Computed values

r2SCAN+rVV10 run on SF₆/W(110), clean surface, coverage 0.88 per nm², reacted: split into SF (on W) and 5 × F (on W), 5 S-F bonds opened (remark: this method missed its lab check; other products may be lower) finished: reaction energy for chemisorption from the gas, with reaction at the surface (negative = exothermic) = -11.84 eV
a collision-limit estimate on CCSD(T)//PBE0-D3(BJ) run on the gas-phase reaction [MgI2]2 → 2 MgI2 (remark: not checked against measurements) finished: log10 of the upper limit to the high-pressure-limit rate constant (s⁻¹) at 200 °C = 1.3, log10 of the upper limit to the high-pressure-limit rate constant (s⁻¹) at 300 °C = 4.1, log10 of the upper limit to the high-pressure-limit rate constant (s⁻¹) at 400 °C = 6.0
DD-PBE0 on HSE06 geometries run on low quartz (SiO₂), Vac_O–Mg_Si center, charge -1, spin 1/2, about C1 symmetry, nucleus: O with 1 Si at 1.55 Å and 1 Mg at 1.82 Å, 4.28 Å from the atom with the most spin finished: isotropic hyperfine interaction with the oxygen-17 nucleus = -2.73 MHz, ¹⁷O dipolar hyperfine coupling T (A∥ = a_iso + 2T) = -1.18 MHz, ¹⁷O nuclear quadrupole coupling e²Qq/h = -2.55 MHz, net unpaired spin inside the atomic Voronoi polyhedron = 0.007 electrons
HSE06-D3(BJ)//r2SCAN+rVV10 run on hydroxylated monoclinic HfO2(-111), with 2.3 terminal OH and 2.3 bridging OH per nm², reaction O-H* + SiH3(NSi2H6) → O-SiH3* + disilazane (first ligand exchange), 1.31 nm² cell (remark: r2SCAN+rVV10 missed its lab check on barriers; a more strongly bound state lies off this path; other bonds change too) finished: activation barrier from the adsorbed state = 0.26 eV
r2SCAN run on amorphous oxide with a metal composition of In:Ga:Zn = 10:1:1, In atom (bonded to 5 O and 1 H; to 6 O without the defect; 2.12 Å from the defect) at an O vacancy holding one H (charge -1; as H on metal; the missing O was bonded to 4 In; nearest metals In at 1.7 Å, In at 1.9 Å, In at 2.2 Å, In at 3.1 Å and In at 3.7 Å) (remark: such values missed their lab check, which had only other elements; a learned potential made the glass; it may ionize in a larger cell; metals trap two of the electrons, and in HSE06 such forms are almost never as stable as charge +1) finished: C_Q(¹¹⁵In) = -153 MHz, quadrupolar asymmetry = 0.60
RPBE//rev-vdW-DF2 run on reaction Si(CH3)(N(C(CH3)(NCH3))(CH3))* → SiN(C(CH3)(NCH3))(CH3)* + CH3* on Cu(111) finished: activation barrier relative to the adsorbed reactant = 1.29 eV
LAK on r2SCAN geometries run on 3C-SiC (F-43m) containing 1.8×10²¹ cm⁻³ of substitutional In_C (3.7% of the C sublattice), neutral dopants in a periodic supercell, undoped r2SCAN lattice parameters, without SOC (remark: not checked against measurements) finished: In-projected weight of the conduction-band edge = 6.7 %, minority-minus-majority spin splitting of the conduction band minimum (CBM) = 0.043 eV
HSE06 on r2SCAN geometries run on low-density amorphous structure of InGaZnO₄ at 5.53 grams per cubic centimetre, O atom (bonded to 2 In and 1 Ga at 1.84 to 2.34 Å), non-defective cell, melt-quench realization 5 (remark: such values missed their lab check; a learned potential made the glass) finished: NQCC C_Q for ¹⁷O = 6.20 MHz
ωB97M-V//r2SCAN+rVV10 run on amorphous Al₂O₃ surface bearing 7.2 OH groups per nm², inhibitor layer of 1-hexyne (bound by BuCCH + H* → C6H11*), 1.11 nm² supercell (remark: r2SCAN+rVV10 missed its lab check on layers' densities and losses; one patch of a glass that a learned potential made; sensitive to the site; the slab has a lower form; this layer may not form) finished: reaction energy per newly adsorbed molecule as the surface density rises from 0 to 0.9 molecules/nm² = -2.01 eV, reaction energy per newly adsorbed molecule as the surface density rises from 0.9 to 1.8 molecules/nm² = -1.96 eV, reaction energy per newly adsorbed molecule as the surface density rises from 1.8 to 2.7 molecules/nm² = -1.72 eV, reaction energy per newly adsorbed molecule as the surface density rises from 2.7 to 3.6 molecules/nm² = -1.75 eV, reaction energy per newly adsorbed molecule as the surface density rises from 3.6 to 4.5 molecules/nm² = -1.42 eV
r2SCAN+rVV10 run on clean bixbyite In₂O₃(111) surface, etch step CHF3(g) → CHF2 (on 1 O) + F (on 2 In) (CHF3 breaking its C-F bond), 1.78 nm² surface cell finished: outward dipole moment of the cell with the products adsorbed, relative to the unreacted surface = -0.09 e Å
PBEsol ΔSCF on r2SCAN+rVV10 geometries run on O(2×1)/Mo(110) with threefold-hollow adsorption at θ_O = 0.5, surface Mo atom (bonded to O and 10 Mo, and to 2 O and Ru of the adsorbate; 1.0 Å below the adsorbate-free surface's top heavy atom) beside reacted RuO4 (split into O3Ru (on Mo) and O (on Mo)), θ = 0.89 nm⁻² (remark: its lab check passed, but had no case like this; other products may be lower) finished: Mo 3d5/2 XPS peak position on a Fermi-referenced binding-energy scale calibrated with one measured line = 228.36 eV, Mo 3d5/2 binding energy shift relative to the substrate peak = 0.47 eV
r2SCAN run on zinc-blende ZnS, Sb_S (remark: this charge state isn't settled) finished: nearest-neighbour Sb–Zn distance, charge state +2 = 2.73 angstrom, Δr(Sb) from the lattice site, q = +2 = 0.01 angstrom